Calculated properties

r²SCAN gives tetragonal HgFr₂F₅ (No. 123) a magnitude of the Hg spin magnetic moment with spin-orbit coupling of 0.34 μ_B.